amorphous In-Zn-O with In:Zn = 1:3, O atom (bonded to 1 In and 3 Zn at 1.95 to 2.14 Å), quenched sample no. 4, free of defects by r2SCAN with semicore states (remark: such values missed their lab check; a learned potential made the glass) -> quadrupole coupling C_Q of ¹⁷O 3.14 MHz
α-cristobalite SiO<sub>2</sub>(101) slab bearing 4.9 NH<sub>2</sub> per square nanometer of surface, band of the symmetric N-H stretch of NH2 bonded to Hf and Si (one mode per cell) at the reacting site after the step N-H* + HfCl4 → N-HfCl3* + HCl, cell area 1.6 nm² by r2SCAN+rVV10 (remark: such values missed their lab check in r2SCAN+rVV10; one of several forms of this termination; the product may have lower forms) -> harmonic wavenumber 3372 cm-1, anharmonic wavenumber (Morse estimate) 3209 cm-1, harmonic wavenumber with D in place of H 2445 cm-1
lone Sn adatom on a suspended 1H-MoS<sub>2</sub> sheet, one layer thick, with a 21.8° tilt boundary of pentagons and heptagons with S-S bonds by HSE06+rVV10 on r2SCAN+rVV10 geometries (remark: the same calculation in r2SCAN+rVV10 missed its lab check) -> binding energy (at its deepest site, against the free atom, positive if bound) 2.82 eV, energy relative to an adatom on the pristine sheet (at its deepest site) -1.66 eV
amorphous HfO<sub>2</sub> surface bearing 6.7 OH groups per nm², reaction O-H* + HfCp2Cl2 → O-Hf(C5H5)Cl2* + CpH (HfCp2Cl2 = dichlorobis(cyclopentadienyl)hafnium) at a full inhibitor layer of butanethiol (bound by BuSH + OH* → C4H9S* + H2O; 3.3 per nm²), 1.19 nm² supercell by ωB97M-V//r2SCAN+rVV10 (remark: not checked against measurements; a surface atom is drawn up, over an unknown barrier; one patch of a glass that a learned potential made) -> reaction energy (from the separated reactants to the adsorbed products) 0.41 eV, reaction energy (from the separated reactants to the separated products) 0.66 eV
gas-phase dissociative ionization e⁻ + InMe(NiPr2) → In(NiPr2)⁺ + CH3 + 2 e⁻ by ωB97M-V//ωB97X-D3(BJ) (remark: not checked against measurements) -> thermochemical threshold energy at 0 K 7.43 eV
the reaction cyclo[CCHCHCHCH]* → CHCHCHCCH* on Cu(111) by r2SCAN+rVV10//rev-vdW-DF2 (remark: not checked against measurements) -> reaction energy (each species adsorbed separately) 0.66 eV
H⁺ fragment ion production via e⁻ + AlH(NH<sub>3</sub>) → Al(NH<sub>3</sub>) + H⁺ + 2e⁻ in the gas phase by CCSD(T)//ωB97X-D3(BJ) (remark: not checked against measurements; a structure keeps a stray imaginary mode) -> thermochemical threshold energy at 0 K 16.69 eV
near-interfacial V_O in a stack of nitrided SiO<sub>2</sub> on the polar basal planes of 4H-SiC, 5.5 Å into the amorphous SiO2 from interface 1, the Si face, (0001), of 4H-SiC against nitrided SiO2, at a site bonded to 2 Si, Fermi level at the VBM of 4H-SiC, against O2 molecules by HISS (remark: one site in one model; not converged with the cell's size; not checked against measurements) -> formation energy (charge +2) 5.13 eV, formation energy (charge +1) 6.46 eV
SnO<sub>2</sub> (tetragonal, P42/mnm) with 4.17% As occupancy of the Sn site (1.1×10²¹ cm⁻³), periodically doped with neutral impurities, r2SCAN cell parameters from before doping, excluding SOC by r2SCAN (remark: not checked against measurements) -> Fermi level above the conduction band edge (undoped host with as many electrons in rigid bands) 1.293 eV, density of states at the Fermi level (undoped host with as many electrons in rigid bands) 1.8e+21 per eV per cm³
gas-phase reaction Sn(dmamp)2 → Sn(dmamp) + dmamp, dmamp: 1-dimethylamino-2-methyl-2-propoxo by r2SCAN-D4//PBE0-D3(BJ) (remark: not checked against measurements) -> bond dissociation enthalpy at 298 K 350.9 kJ/mol
aqueous [Sb(OH)(H2O)4]²⁺, distorted square pyramidal, singlet by B3LYP-D4/C-PCM with no outer waters -> O-H bond length of the most positive H 0.974 Å, zero-point energy 291.0 kJ/mol, coordination number of Sb 5
antiparallel bilayer of ZrS2 on GaSe midway between AbbA BaC and AbbA CbA stacking, stacking order: bottom → top, anions: uppercase, in-plane lattices: strained to match by optB86b-vdW (remark: not checked against measurements; sensitive to the choice of valence shells) -> energy relative to AbbA BaC stacking 5.84 meV per unit cell, interlayer spacing between the facing atomic planes 3.189 Å
gas-phase reaction Si(NMe2)2(OiPr)2 → Si(NMe2)2(OiPr) + OiPr by CCSD(T)//PBE0-D3(BJ) (remark: not checked against measurements) -> bond dissociation enthalpy at 298 K 527.3 kJ/mol
diamond cubic silicon, N-vacancy complex, charge 0, spin 1/2, about Cs symmetry, nucleus: Si with 3 Si at 2.33 to 2.34 Å, with the most spin by PBEsol on HSE06 geometries -> net spin on the atom (in its Voronoi cell) 0.400 electrons
H-covered 4H-SiC(0001), neutral N atom on Si's site, 0.98 nm² cell by HSE06-D3(BJ)//r2SCAN+rVV10 (remark: includes a rearrangement of the surface; its k-points omit Γ, so the gap may be too wide; the dopant has lost some of that site's bonds) -> calculated gap of the thin slab with its surface states (with N in the top atomic layer) 2.02 eV, highest occupied level of the slab (with N in the top atomic layer, relative to vacuum) -5.31 eV, lowest unoccupied level of the slab (with N in the top atomic layer, relative to vacuum) -3.30 eV, calculated gap of the thin slab with its surface states (with N in the third atomic layer) 1.72 eV, highest occupied level of the slab (with N in the third atomic layer, relative to vacuum) -5.38 eV, lowest unoccupied level of the slab (with N in the third atomic layer, relative to vacuum) -3.66 eV
free pair of neutral helium and barium atoms, lowest of the calculated electronic states by scalar-relativistic r2SCAN -> energy of the next electron configuration found above the lowest (1.4 Å apart) 0.10 eV, energy of the next electron configuration found above the lowest (1.5 Å apart) 0.13 eV, energy of the next electron configuration found above the lowest (1.6 Å apart) 0.15 eV, energy of the next electron configuration found above the lowest (1.8 Å apart) 0.20 eV, energy of the next electron configuration found above the lowest (2 Å apart) 0.23 eV, energy of the next electron configuration found above the lowest (2.2 Å apart) 0.25 eV